With HSE06 with independent particles, we obtain for PdO2 in Pnma (wavelength: 248) a linear absorption coefficient at a wavelength of 248 nm from HSE06 hybrid-functional bands of 135.13 per μm and an ion-clamped IPA dielectric constant computed on HSE06 bands of 8.66.